DFT results

YWN$_3$ (Cc, no. 9) | r2SCAN | volumetric mass density: 8.52 g/cm3 | E$_{coh}$ per atom: 6.47 eV atom⁻¹
NaYCdF$_6$ (Imm2, no. 44) | r2SCAN | volumetric mass density: 4.77 g/cm3 | E$_{hull}$ (compound itself excluded from the hull): 22 meV per atom | E$_{coh}$ per atom: 4.75 eV atom⁻¹
Rh$_2$HfGe (I4/mmm, no. 139) | r2SCAN | volumetric mass density: 12.39 g/cm3 | E$_{coh}$ per atom: 6.12 eV atom⁻¹ | D(E$_F$): 0.209 per eV per atom
Hf5Cd2Sn3B6 (R3m) | r2SCAN | volumetric mass density: 10.30 g/cm3 | E$_{hull}$ (compound itself excluded from the hull): 32 meV per atom | E$_{coh}$ per atom: 5.73 eV atom⁻¹ | D(E$_F$): 0.19 per eV per atom
CsAu$_3$S$_2$ (P-3m1, no. 164) | r2SCAN+rVV10 | volumetric mass density: 7.84 g/cm3 | E$_{hull}$ (compound itself excluded from the hull): -30 meV per atom | E$_{coh}$ per atom: 3.58 eV atom⁻¹
ThCoSn (Pnma, no. 62) | PBEsol | volumetric mass density: 11.00 g/cm3 | D(E$_F$): 1.02 per eV per atom
Sc$_2$ZrTi$_2$N$_5$ (C2/m, no. 12) | r2SCAN | volumetric mass density: 5.38 g/cm3 | E$_{coh}$ per atom: 6.73 eV atom⁻¹ | D(E$_F$): 0.321 per eV per atom
CuPdO$_2$ (Pmmm, no. 47) | r2SCAN | volumetric mass density: 7.19 g/cm3 | E$_{coh}$ per atom: 4.08 eV atom⁻¹ | D(E$_F$): 0.28 per eV per atom
CsBeBN$_2$ (P1, no. 1) | r2SCAN+rVV10 | volumetric mass density: 4.24 g/cm3 | E$_{hull}$ (compound itself excluded from the hull): -34 meV per atom | E$_{coh}$ per atom: 5.17 eV atom⁻¹
HeV10Si5 (I422), no spin | r2SCAN | volumetric mass density: 5.30 g/cm3 | E$_{coh}$ per atom: 4.60 eV atom⁻¹ | D(E$_F$): 0.885 per eV per atom
EuAlF$_5$ (C2/m, no. 12) | r2SCAN | volumetric mass density: 5.38 g/cm3 | E$_{hull}$ (compound itself excluded from the hull): 49 meV per atom | E$_{coh}$ per atom: 5.38 eV atom⁻¹
rocksalt lutetium monosulfide (Fm-3m, no. 225) | r2SCAN | volumetric mass density: 8.92 g/cm3 | E$_{hull}$ (compound itself excluded from the hull): -102 meV per atom | E$_{coh}$ per atom: 5.71 eV atom⁻¹ | D(E$_F$): 0.41 per eV per atom
Ir4ZnB3 (Amm2, #38) | r2SCAN | volumetric mass density: 15.65 g/cm3 | E$_{hull}$ (compound itself excluded from the hull): 2 meV per atom | E$_{coh}$ per atom: 6.34 eV atom⁻¹ | D(E$_F$): 0.27 per eV per atom
1T-zirconium disulfide | r2SCAN+rVV10 | volumetric mass density: 3.76 g/cm3 | E$_{hull}$ (compound itself excluded from the hull): -55 meV per atom | E$_{coh}$ per atom: 5.84 eV atom⁻¹ [experiment: density 3.87 g/cm³ (C6 (CdI2 type), 298 K), cohesive energy 5.98 eV per atom (heats of formation)]
Mg$_2$ScAlO$_5$ (P6$_3$/mmc, no. 194) | r2SCAN | volumetric mass density: 3.37 g/cm3 | E$_{hull}$ (compound itself excluded from the hull): 56 meV per atom | E$_{coh}$ per atom: 6.08 eV atom⁻¹
Sr$_4$CoNbO$_8$ (Cmmm, no. 65) | r2SCAN+U | volumetric mass density: 5.57 g/cm3 | E$_{hull}$ (compound itself excluded from the hull): -27 meV per atom
KBICl$_3$ (P2$_1$, no. 4) | r2SCAN+rVV10 | volumetric mass density: 2.77 g/cm3 | E$_{coh}$ per atom: 3.44 eV atom⁻¹
ZnAlF5 (Immm) | r2SCAN | volumetric mass density: 3.87 g/cm3 | E$_{coh}$ per atom: 4.63 eV atom⁻¹
W$_5$Ge$_3$ (I4/mcm, no. 140) | r2SCAN | volumetric mass density: 15.62 g/cm3 | E$_{hull}$ (compound itself excluded from the hull): 225 meV per atom | E$_{coh}$ per atom: 6.21 eV atom⁻¹ | D(E$_F$): 0.50 per eV per atom
Tl$_2$PdF$_4$ (P4/mmm, no. 123) | r2SCAN | volumetric mass density: 6.81 g/cm3 | E$_{hull}$ (compound itself excluded from the hull): 27 meV per atom | E$_{coh}$ per atom: 3.40 eV atom⁻¹
K$_2$BaO$_2$ (P-4m2, no. 115) | r2SCAN+rVV10 | volumetric mass density: 3.60 g/cm3 | E$_{hull}$ (compound itself excluded from the hull): 163 meV per atom | E$_{coh}$ per atom: 3.65 eV atom⁻¹
Ca$_4$CdO$_5$ (I4/m, no. 87) | r2SCAN | volumetric mass density: 4.31 g/cm3 | E$_{hull}$ (compound itself excluded from the hull): 0 meV per atom | E$_{coh}$ per atom: 5.20 eV atom⁻¹
VCo (P4/mmm) | PBE | volumetric mass density: 7.79 g/cm3 | E$_{hull}$ (compound itself excluded from the hull): 50 meV per atom | E$_{coh}$ per atom: 5.35 eV atom⁻¹ | D(E$_F$): 1.09 per eV per atom
ScNi$_3$H (Pm-3m, no. 221) | r2SCAN | volumetric mass density: 7.20 g/cm3 | E$_{coh}$ per atom: 4.41 eV atom⁻¹ | D(E$_F$): 0.095 per eV per atom
NbReO6 (P4) | r2SCAN+rVV10 | volumetric mass density: 5.70 g/cm3 | E$_{hull}$ (compound itself excluded from the hull): 14 meV per atom | E$_{coh}$ per atom: 6.18 eV atom⁻¹
AuAlS2 (I-42d) | r2SCAN | volumetric mass density: 5.74 g/cm3 | E$_{hull}$ (compound itself excluded from the hull): 146 meV per atom | E$_{coh}$ per atom: 3.94 eV atom⁻¹
LiTlCl$_4$ (P2$_1$/c, no. 14) | r2SCAN+rVV10 | volumetric mass density: 4.13 g/cm3 | E$_{hull}$ (compound itself excluded from the hull): 16 meV per atom | E$_{coh}$ per atom: 2.86 eV atom⁻¹
DyRh4B4 (P42/nmc, #137) | r2SCAN | volumetric mass density: 9.84 g/cm3 | E$_{hull}$ (compound itself excluded from the hull): 16 meV per atom | D(E$_F$): 0.47 per eV per atom
RaBa$_3$Cu$_2$Si$_2$ (Pmmn, no. 59), no spin | r2SCAN | volumetric mass density: 5.43 g/cm3 | E$_{coh}$ per atom: 3.35 eV atom⁻¹ | D(E$_F$): 0.485 per eV per atom
Cs$_5$GdO$_4$ (P2$_1$/m, no. 11) | r2SCAN | volumetric mass density: 5.09 g/cm3 | E$_{hull}$ (compound itself excluded from the hull): -5 meV per atom | E$_{coh}$ per atom: 3.68 eV atom⁻¹
gadolinium scandate (Pnma, no. 62) | r2SCAN | volumetric mass density: 6.64 g/cm3 | E$_{hull}$ (compound itself excluded from the hull): -6 meV per atom | E$_{coh}$ per atom: 7.11 eV atom⁻¹ [experiment: density 6.638 g/cm³ (perovskite, from unit-cell volume)]
PdSn$_3$ (Cmce, no. 64) | r2SCAN+rVV10 | volumetric mass density: 8.50 g/cm3 | E$_{hull}$ (compound itself excluded from the hull): 25 meV per atom | E$_{coh}$ per atom: 3.96 eV atom⁻¹ | D(E$_F$): 0.37 per eV per atom